{"compound": "otherwise clean GaAs(001)-β2(2×4)", "system": "reaction C2H5* → H* + C2H4(g) (β-hydride elimination; the group's β H atom goes to a surface As atom that is bonded to its site) at a threefold atom at the trench's edge and the dimer atom that it bears (Ga-C2H5 and bare As), 2.55 nm² cell", "method": "r²SCAN+rVV10", "remark": "not checked against measurements", "activation barrier [eV]": 1.48, "reverse activation energy from the adsorbed products [eV]": 0.41, "overall reaction barrier, maximum energy rise from any state to a subsequent state, including product desorption [eV]": 1.64}
{"compound": "methylated a-SiO2 (SiOCH model) with 2.8 Si-CH3 and 1.4 OH per nm²", "system": "reaction C6H15OSi* + H* → C6H16OSi at a full inhibitor layer of butyl(dimethylamino)dimethylsilane (bound by SiMe2(nBu)(NMe2) + H* → SiC6H15* + C2H7N; 0.7 per nm²), lateral cell area: 1.45 nm²", "method": "optB88-vdW//r²SCAN+rVV10", "remark": "r2SCAN+rVV10 missed its lab check on layers' densities and losses; from a constrained structure, not a true saddle; one patch of a glass that a learned potential made; the products lie above the transition state; the saddle may be that of another motion; the slab may have a lower form", "activation energy [eV]": 5.42}
{"compound": "Si(110), with one H on each top Si atom", "system": "etch step (*Si)(*SiH)SiCl2 → the surface without it + SiCl2(g) (SiCl2 leaving; once the site has reacted with 1 HCl), 1.25 nm² cell", "method": "HSE06-D3(BJ)//r²SCAN+rVV10 with a ωB97M-V cluster correction", "remark": "r2SCAN+rVV10 missed its lab check on barriers", "energy barrier [eV]": 1.98, "reverse activation energy relative to the adsorbed products [eV]": 0.98}
{"compound": "otherwise clean Si0.5Ge0.5(001)-2×1, strained to the lattice of Si (−2.0%)", "system": "reaction SiCl3* → SiCl2* + Cl* (decomposition of an adsorbed fragment; the group's Cl moves to a surface Si atom that is two bonds from its site, and its Si atom bonds to a surface Ge atom that is two bonds from its site) at the two atoms of one dimer (Si-SiCl3 and Si-Cl), 2.36 nm² cell", "method": "rev-vdW-DF2//r²SCAN+rVV10", "remark": "r2SCAN+rVV10 missed its lab check on barriers; a state with two lone dangling bonds may have a lower, spin-polarized form; one random arrangement of the alloy; the reference surface relaxed to a lower form", "activation barrier [eV]": 0.65, "backward reaction barrier [eV]": 0.42}
{"compound": "O-MoO2Cl*-bearing amorphous HfO2 surface with 6.7 OH per nm², made by O-H* + MoO2Cl2 → O-MoO2Cl* + HCl", "system": "reaction MoO2Cl* + H2 → MoHOCl(OH)*, lateral cell area: 1.19 nm²", "method": "r²SCAN+rVV10", "remark": "not checked against measurements; a lower path may exist; one patch of a glass that a learned potential made", "energy barrier with respect to the adsorbed state [eV]": 1.39, "transition-state energy referenced to the reactants at infinite separation [eV]": 1.28}
{"compound": "Si(001)-(2×1) with H on the surrounding sites and one C atom in the nearest non-bonded equivalent top-layer site", "system": "reaction Cl* + H* → HCl(g) (recombinative desorption) at the two atoms of one dimer (Si-Cl and Si-H), 2.36 nm² slab cell", "method": "HSE06-D3(BJ)//r²SCAN+rVV10", "remark": "r2SCAN+rVV10 missed its lab check on barriers; the saddle may be that of another motion", "activation barrier [eV]": 2.68, "reverse activation energy from the adsorbed products [eV]": 0.00, "overall reaction barrier, maximum energy rise from any state to a subsequent state, including product desorption [eV]": 2.98}
{"compound": "clean Cu(111)", "system": "reaction SiMe3(NHSiMe3) → SiMe3* + NHSiMe3* (SiMe3(NHSiMe3) = hexamethyldisilazane), lateral cell area: 0.88 nm²", "method": "RPBE//r²SCAN+rVV10", "remark": "r2SCAN+rVV10 missed its lab check on barriers; crowded by its periodic images", "energy barrier with respect to the adsorbed state [eV]": 2.58, "transition-state energy referenced to the reactants at infinite separation [eV]": 3.15}
{"compound": "β-Si3N4(0001) surface with 6.0 NH2 groups and 6.0 NH groups per nm²", "system": "etch step (*N)2(*NH)SiF + H2O(g) → (*N)2SiF(OH)···*NH2 (H2O adding across the Si-N back bond (to *NH); biaxially strained by -4%), periodic slab with a lateral area of 1.38 nm²", "method": "r²SCAN+rVV10", "remark": "this method missed its lab check on barriers", "reaction barrier measured from the adsorbed initial state [eV]": 1.87, "ΔE‡ measured from the separated reactants [eV]": 1.41, "ΔE‡_rev [eV]": 0.76}
{"compound": "bare TiN(100)", "system": "reaction SiMe2Cl2 → SiMe2Cl* + Cl* (SiMe2Cl2 = dichlorodimethylsilane), 1.16 nm² cell", "method": "optB88-vdW//r²SCAN+rVV10", "remark": "r2SCAN+rVV10 missed its lab check on barriers; a lower path may exist", "energy barrier with respect to the adsorbed state [eV]": 0.18, "transition-state energy referenced to the reactants at infinite separation [eV]": -1.26}
{"compound": "hydroxylated MgO(111) with 13.1 bridging OH per nm²", "system": "reaction OH* + MeSO3H → O3SMe* + H2O (surface group's replacement), 0.91 nm² slab cell", "method": "HSE06-D3(BJ)//r²SCAN+rVV10", "remark": "not checked against measurements; a higher saddle may lie on the way; a lower path may exist; the saddle covers only a later part of the step; the saddle may be that of another motion", "activation energy from the start of the reaction path [eV]": 0.88, "apparent barrier referenced to separated reactants [eV]": -0.92, "reverse barrier relative to an intermediate state [eV]": 0.99}
{"compound": "bare In0.5Ga0.5As(110) surface", "system": "reaction PH3(g) → PH2* + H* (dissociative adsorption; PH2 goes to the Ga atom and H to the As atom) at two bonded surface atoms (bare Ga and bare As), 1.46 nm² slab cell", "method": "r²SCAN+rVV10", "remark": "this method missed its lab check on barriers; one random arrangement of the alloy", "activation energy with respect to the adsorbed reactant [eV]": 1.33, "apparent barrier referenced to separated reactants [eV]": 0.57, "backward reaction barrier [eV]": 1.08}
{"compound": "amorphous Al2O3 with 7.2 OH per nm², carrying the product of MoCl5 → MoCl4* + Cl* (with one of the surface's O pulled off it and onto the Mo in the product's settled form, so that the unit has no bond to the surface)", "system": "reaction MoOCl4* + H2 → MoHCl4(OH)*, lateral cell area: 1.11 nm²", "method": "optB88-vdW//r²SCAN+rVV10", "remark": "not checked against measurements; one patch of a glass that a learned potential made; the precursor's own reaction is doubtful; the slab has a lower form", "energy barrier with respect to the adsorbed state [eV]": 2.02, "transition-state energy referenced to the reactants at infinite separation [eV]": 1.94, "reaction energy to the adsorbed products relative to the separated reactants (annealed surface) [eV]": 1.04}
{"compound": "hydroxylated m-ZrO2(-111) surface (4.5 bridging OH/nm²)", "system": "reaction C3H9Si* + H2 → C3H10Si + H* at a full inhibitor layer of (dimethylamino)trimethylsilane (bound by SiMe3(NMe2) + H* → SiC3H9* + C2H7N; 3.0 per nm²), lateral cell area: 1.33 nm²", "method": "optB88-vdW//r²SCAN+rVV10", "remark": "r2SCAN+rVV10 missed its lab check on layers' densities and losses", "energy barrier with respect to the adsorbed state [eV]": 2.20, "transition-state energy referenced to the reactants at infinite separation [eV]": 2.13, "E(adsorbed products) − E(separated reactants) [eV]": 0.87, "reaction energy including product desorption, relative to the separated reactants [eV]": 1.67, "desorption energy of the gaseous by-product [eV]": 0.80}
{"compound": "otherwise H-covered Ge(001)-2×1", "system": "reaction SiH3Cl(g) → SiH3* + Cl* (dissociative adsorption) at the two atoms of one dimer (bare Ge and bare Ge), 2.56 nm² cell", "method": "rev-vdW-DF2//r²SCAN+rVV10", "remark": "r2SCAN+rVV10 missed its lab check on barriers", "activation energy with respect to the adsorbed reactant [eV]": 0.46, "apparent barrier referenced to separated reactants [eV]": 0.10, "backward reaction barrier [eV]": 1.40, "overall energy barrier (largest rise from any state to a later one) [eV]": 0.46}
{"compound": "adsorbate-free (111) surface of CoSi2 whose outermost trilayer is Si-Co-Si", "system": "reaction SiMe3(NMe2) → SiMe3* + NMe2* (SiMe3(NMe2) = (dimethylamino)trimethylsilane), lateral cell area: 1.10 nm²", "method": "r²SCAN+rVV10", "remark": "this method missed its lab check on barriers", "energy barrier with respect to the adsorbed state [eV]": 1.29, "transition-state energy referenced to the reactants at infinite separation [eV]": 0.17}
{"compound": "bare Mo(110)", "system": "reaction PhPO3H2 → C6H6O3P* + H* (by O-H scission; PhPO3H2 = phenylphosphonic acid), 1.12 nm² cell", "method": "optB88-vdW//r²SCAN+rVV10", "remark": "r2SCAN+rVV10 missed its lab check on barriers", "energy barrier with respect to the adsorbed state [eV]": 0.10, "transition-state energy referenced to the reactants at infinite separation [eV]": -3.46}